{"compound": "2H-NbSe2", "method": "HSE06+D3(BJ)", "average DOS within approximately ±0.4 eV of the Fermi level [states/eV per atom]": 0.613}
{"compound": "Hf6CN", "space_group": "P-31c", "method": "HSE06", "average DOS within approximately ±0.4 eV of the Fermi level [states/eV per atom]": 0.515, "arithmetic mean of the Voigt and Reuss shear moduli [GPa]": 80.54, "modulus of elasticity (Hill average) [GPa]": 206.0, "elastic stiffness c11 [GPa]": 255.8, "elastic stiffness c12 [GPa]": 113.7, "elastic stiffness c13 [GPa]": 89.38}
{"compound": "TiHf2Se6", "system": "two-dimensional (2D) nanosheet", "method": "optB86b-vdW", "ionization potential [eV]": 5.57}
{"compound": "NiCo2AgF8", "system": "film with its surfaces parallel to the (010) planes, roughly 10 angstroms thick, using the ordered phase's crystallographic axes", "method": "HISS", "remark": "not the ground state", "maximum local spin moment [μ_B]": 3.358}